Relaxed structures from a DFT study of Si on P's site at the P core of the Lomer edge dislocation in InP (F-43m)

They can include metastable forms and reference structures, such as a clean host or a free molecule. Learned potentials proposed many of the starting structures, and made any amorphous part.

The defect in the dipole's cell (In280P279Si, charge -1), relaxed in r2SCAN:
560
Lattice="20.6708 -20.9767 -2.0937 20.6722 20.9767 2.0832 0 0 16.707" pbc="T T T"
In 20.687 -18.76 0.005
P 22.857 -17.257 -0.006
P 18.727 -17.192 -0.018
In 21.263 -12.773 -0.005
In 25.395 -12.803 -0.006
In 17.207 -12.651 -0.002
In 13.133 -12.447 0
P 23.348 -11.259 -0.006
P 27.554 -11.348 -0.007
P 19.282 -11.201 -0.004
P 11.023 -11.092 -0.002
P 15.234 -11.096 -0.004
In 8.95 -6.914 -0.002
In 13.093 -6.915 -0.003
In 17.189 -6.831 -0.004
In 21.202 -6.739 -0.005
In 25.361 -6.733 -0.007
In 29.586 -6.653 -0.009
In 33.805 -6.654 -0.011
P 11.022 -5.534 -0.003
P 6.931 -5.433 -0.002
P 15.112 -5.432 -0.004
P 19.127 -5.226 -0.005
P 23.239 -5.224 -0.006
P 27.419 -5.174 -0.007
P 35.969 -5.183 -0.011
P 31.691 -5.069 -0.011
In 9.648 -1.224 -0.002
In 12.388 -1.223 -0.003
In 1.551 -0.766 0.004
In 5.715 -0.845 0
In 16.318 -0.845 -0.004
In 20.477 -0.765 -0.005
In 24.691 -0.733 -0.005
In 38.674 -0.737 0.004
In 28.979 -0.645 -0.003
In 34.428 -0.649 -0.002
P 20.243 -20.217 2.083
In 23.12 -15.784 2.083
In 19.002 -15.749 2.083
P 25.28 -14.31 2.082
P 21.111 -14.245 2.083
P 17.115 -14.083 2.084
In 19.297 -9.756 2.084
In 23.366 -9.758 2.082
In 27.551 -9.797 2.081
In 11.022 -9.688 2.086
In 15.219 -9.693 2.084
P 8.921 -8.32 2.086
P 13.123 -8.321 2.085
P 17.273 -8.252 2.084
P 25.454 -8.254 2.082
P 21.315 -8.218 2.083
P 29.622 -8.207 2.081
In 11.022 -4.125 2.086
In 7.061 -4.015 2.086
In 14.98 -4.015 2.085
In 18.898 -3.763 2.083
In 23.019 -3.737 2.082
In 27.271 -3.657 2.082
In 36.122 -3.658 2.075
In 31.712 -3.511 2.074
P 9.071 -2.576 2.086
P 12.973 -2.575 2.085
P 5.253 -2.28 2.088
P 16.789 -2.278 2.084
P 20.882 -2.22 2.083
P 25.049 -2.206 2.083
P 38.349 -2.238 2.072
P 29.371 -2.115 2.083
P 34.008 -2.126 2.08
In 8.501 2.009 2.086
In 13.537 2.009 2.085
In 4.206 2.184 2.088
In 17.832 2.182 2.083
In 22.013 2.214 2.083
In 37.283 2.246 2.104
In 26.108 2.253 2.083
In 33.487 2.742 2.11
In 29.919 2.771 2.077
P 11.022 3.208 2.085
P 6.458 3.613 2.087
P 15.585 3.61 2.085
P 19.855 3.716 2.084
P 23.987 3.767 2.083
P 27.809 4.078 2.079
P 35.579 4.088 2.057
P 31.71 4.467 2.083
In 8.944 8.009 2.086
In 13.1 8.009 2.085
In 17.32 8.172 2.084
In 21.455 8.201 2.083
In 25.512 8.329 2.081
In 29.589 8.528 2.081
P 11.022 9.605 2.086
P 15.162 9.626 2.085
P 19.369 9.711 2.084
P 23.436 9.771 2.082
P 27.487 9.878 2.081
In 25.527 14.144 2.081
In 17.357 14.238 2.082
In 21.518 14.226 2.078
P 19.484 15.733 2.074
P 23.589 15.745 2.082
In 20.688 -18.76 4.161
P 22.857 -17.257 4.171
P 18.727 -17.192 4.184
In 21.263 -12.773 4.171
In 25.396 -12.803 4.17
In 17.207 -12.651 4.17
In 13.133 -12.447 4.17
P 23.348 -11.259 4.171
P 27.555 -11.348 4.17
P 19.282 -11.201 4.172
P 11.023 -11.092 4.173
P 15.234 -11.096 4.173
In 8.95 -6.914 4.174
In 13.093 -6.915 4.173
In 17.189 -6.831 4.172
In 21.203 -6.739 4.171
In 25.362 -6.733 4.17
In 29.59 -6.649 4.169
In 33.807 -6.647 4.168
P 11.022 -5.534 4.174
P 6.931 -5.433 4.174
P 15.112 -5.432 4.173
P 19.127 -5.226 4.172
P 23.239 -5.224 4.171
P 27.419 -5.173 4.17
P 35.97 -5.175 4.168
P 31.694 -5.061 4.169
In 9.654 -1.224 4.174
In 12.392 -1.226 4.174
In 1.572 -0.762 4.176
In 5.727 -0.846 4.175
In 16.317 -0.845 4.172
In 20.475 -0.765 4.171
In 24.686 -0.733 4.171
In 38.671 -0.733 4.168
In 28.974 -0.639 4.169
In 34.474 -0.649 4.168
P 7.939 0.618 4.175
P 14.107 0.618 4.173
P 3.764 0.738 4.176
P 18.289 0.737 4.172
P 22.482 0.769 4.171
P 26.695 0.829 4.171
Si 36.675 0.83 4.167
P 32.784 1.333 4.169
P 30.551 1.397 4.169
In 11.022 4.804 4.174
In 6.652 5.105 4.175
In 15.39 5.103 4.173
In 19.592 5.192 4.172
In 23.716 5.234 4.171
In 27.701 5.509 4.17
In 35.691 5.488 4.168
In 31.7 5.824 4.169
P 8.921 6.444 4.175
P 13.124 6.443 4.174
P 17.435 6.663 4.173
P 21.606 6.725 4.171
P 25.6 6.896 4.17
P 29.594 7.136 4.169
P 33.805 7.135 4.168
In 11.024 11.17 4.174
In 15.168 11.18 4.173
In 19.352 11.216 4.172
In 23.422 11.219 4.17
In 27.5 11.282 4.17
P 17.264 12.718 4.173
P 25.445 12.721 4.17
P 13.094 12.768 4.174
P 21.404 12.751 4.17
In 19.7 17.222 4.162
In 23.814 17.211 4.17
P 21.832 18.751 4.173
In 37.282 2.248 6.229
In 33.487 2.742 6.227
P 20.216 -20.21 6.254
In 23.12 -15.784 6.258
In 19.006 -15.736 6.26
P 25.279 -14.31 6.259
P 21.115 -14.24 6.264
P 17.118 -14.073 6.266
In 19.297 -9.754 6.259
In 23.366 -9.757 6.259
In 27.551 -9.797 6.258
In 11.022 -9.688 6.261
In 15.219 -9.692 6.26
P 8.921 -8.32 6.262
P 13.123 -8.32 6.261
P 17.273 -8.251 6.261
P 25.454 -8.253 6.258
P 21.315 -8.217 6.259
P 29.622 -8.207 6.258
In 11.021 -4.125 6.262
In 7.061 -4.014 6.263
In 14.98 -4.015 6.262
In 18.898 -3.763 6.26
In 23.019 -3.737 6.259
In 27.271 -3.657 6.257
In 36.121 -3.658 6.261
In 31.713 -3.511 6.264
P 9.071 -2.576 6.261
P 12.972 -2.575 6.263
P 5.252 -2.28 6.263
P 16.789 -2.277 6.261
P 20.882 -2.219 6.26
P 25.049 -2.206 6.258
P 38.35 -2.239 6.262
P 29.371 -2.115 6.256
P 34.008 -2.126 6.256
In 8.501 2.009 6.264
In 13.538 2.009 6.262
In 4.206 2.184 6.264
In 17.832 2.182 6.26
In 22.013 2.214 6.26
In 26.107 2.253 6.258
In 29.919 2.771 6.261
P 11.023 3.209 6.263
P 6.458 3.613 6.264
P 15.585 3.611 6.261
P 19.855 3.717 6.26
P 23.987 3.767 6.259
P 27.808 4.078 6.261
P 35.578 4.089 6.279
P 31.71 4.467 6.255
In 8.944 8.01 6.263
In 13.101 8.01 6.262
In 17.32 8.173 6.261
In 21.455 8.202 6.26
In 25.512 8.33 6.259
In 29.589 8.528 6.258
P 11.023 9.606 6.263
P 15.162 9.627 6.262
P 19.37 9.712 6.261
P 23.435 9.772 6.259
P 27.487 9.878 6.258
In 25.526 14.144 6.258
In 17.356 14.244 6.261
In 21.514 14.231 6.26
P 19.481 15.743 6.26
P 23.589 15.745 6.259
In 20.689 -18.767 8.342
P 22.851 -17.259 8.346
P 18.722 -17.205 8.348
In 25.395 -12.803 8.347
P 23.35 -11.257 8.349
P 27.554 -11.348 8.347
In 8.949 -6.912 8.35
In 13.093 -6.913 8.349
In 17.19 -6.83 8.348
In 21.203 -6.738 8.347
In 25.362 -6.732 8.346
In 29.586 -6.653 8.348
In 33.805 -6.654 8.348
P 19.127 -5.225 8.348
P 23.239 -5.223 8.347
P 27.419 -5.173 8.346
P 35.969 -5.183 8.347
P 31.691 -5.069 8.349
In 1.552 -0.766 8.349
In 16.318 -0.845 8.349
In 20.477 -0.765 8.348
In 24.691 -0.733 8.346
In 38.675 -0.738 8.33
In 28.979 -0.645 8.343
In 34.428 -0.649 8.338
P 14.107 0.618 8.35
P 18.29 0.737 8.348
P 22.486 0.768 8.348
P 26.704 0.829 8.346
P 30.583 1.381 8.343
P 32.816 1.378 8.338
In 15.39 5.103 8.35
In 19.593 5.192 8.349
In 23.716 5.233 8.348
In 27.699 5.511 8.349
In 35.682 5.523 8.349
In 31.702 5.823 8.34
P 17.435 6.663 8.349
P 21.606 6.725 8.348
P 25.599 6.897 8.348
P 29.595 7.135 8.346
In 19.352 11.216 8.349
In 23.422 11.219 8.348
In 27.5 11.283 8.347
P 17.264 12.718 8.349
P 25.445 12.721 8.347
P 21.404 12.751 8.349
In 23.814 17.211 8.348
P 21.832 18.751 8.346
In 21.264 -12.769 8.35
In 17.208 -12.642 8.35
In 13.128 -12.434 8.355
P 19.285 -11.196 8.351
P 11.018 -11.083 8.354
P 15.233 -11.09 8.352
P 11.021 -5.533 8.35
P 6.93 -5.431 8.351
P 15.112 -5.431 8.35
In 9.648 -1.224 8.35
In 12.388 -1.223 8.351
In 5.715 -0.845 8.351
P 7.931 0.617 8.351
P 3.745 0.736 8.351
P 36.677 0.841 8.357
In 11.021 4.804 8.351
In 6.651 5.104 8.352
P 8.92 6.443 8.352
P 13.124 6.442 8.351
P 33.793 7.155 8.353
In 11.024 11.17 8.351
In 15.168 11.18 8.35
P 13.094 12.769 8.35
In 19.7 17.221 8.359
P 20.219 -20.209 10.437
In 23.116 -15.787 10.436
In 18.999 -15.745 10.436
P 25.276 -14.312 10.435
P 21.108 -14.246 10.436
P 17.118 -14.075 10.438
In 23.367 -9.754 10.436
In 27.55 -9.798 10.435
In 11.017 -9.679 10.44
In 15.219 -9.686 10.438
In 19.298 -9.75 10.437
P 8.917 -8.315 10.44
P 13.121 -8.317 10.439
P 25.455 -8.252 10.435
P 17.274 -8.247 10.438
P 21.317 -8.214 10.437
P 29.621 -8.209 10.436
In 11.02 -4.125 10.439
In 7.058 -4.014 10.44
In 14.979 -4.014 10.439
In 18.898 -3.763 10.437
In 23.019 -3.736 10.436
In 27.27 -3.659 10.434
In 36.122 -3.665 10.433
In 31.705 -3.512 10.433
P 9.069 -2.576 10.439
P 12.97 -2.574 10.439
P 5.249 -2.28 10.44
P 16.788 -2.277 10.438
P 20.883 -2.219 10.437
P 25.05 -2.205 10.435
P 38.334 -2.21 10.43
P 29.371 -2.114 10.433
P 34.021 -2.117 10.433
In 8.496 2.007 10.44
In 13.537 2.009 10.438
In 4.201 2.18 10.44
In 17.833 2.181 10.437
In 22.015 2.214 10.436
In 37.277 2.245 10.433
In 26.11 2.251 10.435
In 29.925 2.76 10.432
In 33.478 2.758 10.426
P 11.02 3.207 10.439
P 6.453 3.611 10.44
P 15.585 3.61 10.438
P 19.856 3.716 10.437
P 23.99 3.766 10.436
P 27.816 4.072 10.434
P 35.58 4.08 10.434
P 31.7 4.474 10.433
In 8.944 8.009 10.44
In 13.1 8.009 10.439
In 17.32 8.172 10.438
In 21.455 8.201 10.437
In 25.511 8.33 10.436
In 29.589 8.529 10.434
P 11.022 9.605 10.439
P 15.162 9.626 10.438
P 19.37 9.711 10.437
P 23.435 9.772 10.436
P 27.487 9.878 10.435
In 25.527 14.144 10.436
In 17.357 14.237 10.44
In 21.518 14.226 10.442
P 19.484 15.733 10.447
P 23.589 15.745 10.437
In 20.689 -18.767 12.531
P 22.851 -17.259 12.526
P 18.723 -17.205 12.525
In 21.264 -12.769 12.522
In 25.394 -12.804 12.523
In 17.208 -12.642 12.525
In 13.128 -12.434 12.522
P 23.35 -11.257 12.522
P 27.553 -11.35 12.523
P 19.285 -11.196 12.524
P 11.018 -11.084 12.525
P 15.233 -11.09 12.524
In 8.947 -6.912 12.53
In 13.092 -6.913 12.528
In 17.189 -6.829 12.528
In 21.203 -6.738 12.526
In 25.362 -6.732 12.524
In 29.587 -6.652 12.523
In 33.806 -6.655 12.522
P 11.02 -5.532 12.528
P 6.928 -5.431 12.529
P 15.111 -5.431 12.528
P 19.127 -5.225 12.526
P 23.24 -5.222 12.525
P 27.42 -5.173 12.523
P 35.97 -5.181 12.521
P 31.695 -5.064 12.522
In 9.647 -1.224 12.527
In 12.387 -1.223 12.528
In 1.554 -0.767 12.53
In 5.714 -0.846 12.529
In 16.318 -0.845 12.526
In 20.478 -0.765 12.525
In 24.692 -0.733 12.524
In 38.688 -0.739 12.52
In 28.979 -0.646 12.523
In 34.42 -0.649 12.522
P 7.929 0.617 12.528
P 14.107 0.618 12.526
P 3.744 0.736 12.53
P 18.291 0.737 12.525
P 22.487 0.768 12.525
P 26.705 0.829 12.524
P 36.68 0.83 12.52
P 30.583 1.38 12.522
P 32.816 1.381 12.522
In 11.02 4.803 12.527
In 6.648 5.103 12.529
In 15.39 5.102 12.526
In 19.593 5.191 12.525
In 23.718 5.232 12.524
In 27.704 5.506 12.523
In 35.69 5.51 12.521
In 31.701 5.826 12.522
P 8.918 6.441 12.528
P 13.123 6.441 12.527
P 17.436 6.661 12.525
P 21.607 6.723 12.524
P 25.603 6.893 12.523
P 29.594 7.136 12.523
P 33.8 7.145 12.522
In 11.023 11.167 12.528
In 15.167 11.176 12.528
In 19.352 11.213 12.527
In 23.423 11.217 12.526
In 27.5 11.283 12.524
P 17.264 12.714 12.528
P 21.404 12.747 12.53
P 25.445 12.721 12.524
P 13.094 12.764 12.528
In 19.691 17.235 12.525
In 23.81 17.212 12.524
P 21.827 18.754 12.524
P 20.216 -20.21 14.62
In 23.12 -15.784 14.615
In 19.007 -15.736 14.613
P 25.279 -14.311 14.612
P 21.115 -14.24 14.609
P 17.118 -14.073 14.61
In 19.297 -9.755 14.615
In 23.365 -9.757 14.613
In 27.549 -9.798 14.611
In 11.022 -9.688 14.618
In 15.219 -9.692 14.616
P 8.921 -8.32 14.617
P 13.123 -8.32 14.616
P 17.273 -8.251 14.615
P 25.454 -8.253 14.612
P 21.315 -8.217 14.613
P 29.621 -8.21 14.61
In 11.02 -4.124 14.617
In 7.058 -4.013 14.617
In 14.979 -4.014 14.616
In 18.898 -3.762 14.614
In 23.019 -3.736 14.613
In 27.27 -3.659 14.612
In 36.122 -3.665 14.61
In 31.704 -3.512 14.612
P 9.069 -2.576 14.616
P 12.971 -2.574 14.616
P 5.248 -2.279 14.618
P 16.789 -2.277 14.615
P 20.883 -2.219 14.614
P 25.05 -2.205 14.613
P 38.334 -2.21 14.611
P 29.371 -2.114 14.613
P 34.021 -2.117 14.611
In 8.497 2.007 14.617
In 13.537 2.009 14.615
In 4.201 2.181 14.619
In 17.833 2.181 14.614
In 22.016 2.214 14.613
In 37.277 2.246 14.607
In 26.11 2.251 14.613
In 29.926 2.76 14.613
In 33.478 2.758 14.619
P 11.02 3.207 14.616
P 6.453 3.611 14.617
P 15.585 3.61 14.615
P 19.857 3.716 14.614
P 23.99 3.766 14.613
P 27.816 4.072 14.611
P 35.579 4.08 14.608
P 31.7 4.474 14.612
In 8.943 8.008 14.616
In 13.1 8.007 14.615
In 17.32 8.17 14.614
In 21.456 8.199 14.613
In 25.513 8.328 14.611
In 29.59 8.528 14.612
P 11.021 9.603 14.616
P 15.161 9.623 14.615
P 19.37 9.708 14.614
P 23.437 9.768 14.612
P 27.488 9.877 14.612
In 25.524 14.145 14.612
In 17.357 14.238 14.615
In 21.511 14.233 14.614
P 19.476 15.747 14.614
P 23.586 15.747 14.613
P 7.93 0.617 16.706
P 14.107 0.618 16.703
P 3.745 0.736 16.708
P 18.29 0.737 16.702
P 22.486 0.768 16.702
P 26.704 0.829 16.702
P 36.677 0.842 16.682
P 30.583 1.381 16.702
P 32.817 1.378 16.707
In 11.021 4.804 16.704
In 6.651 5.104 16.705
In 15.39 5.103 16.703
In 19.593 5.191 16.702
In 23.716 5.233 16.701
In 27.7 5.51 16.698
In 35.682 5.523 16.694
In 31.702 5.823 16.705
P 8.919 6.442 16.705
P 13.124 6.441 16.704
P 17.435 6.662 16.703
P 21.606 6.724 16.702
P 25.6 6.896 16.699
P 29.595 7.135 16.7
P 33.793 7.155 16.691
In 11.023 11.167 16.704
In 15.167 11.176 16.703
In 19.352 11.213 16.701
In 23.423 11.217 16.699
In 27.5 11.283 16.7
P 17.264 12.713 16.702
P 21.405 12.747 16.697
P 25.445 12.721 16.7
P 13.094 12.764 16.703
In 19.691 17.235 16.703
In 23.81 17.212 16.702
P 21.827 18.754 16.703
